Calculated properties

* Y4Ir7Ge6 in Im-3m: r2SCAN states at Fermi level with spin-orbit coupling 0.33 per eV per atom
* TaRhGe in Pnma: r2SCAN states at Fermi level with spin-orbit coupling 0.17 per eV per atom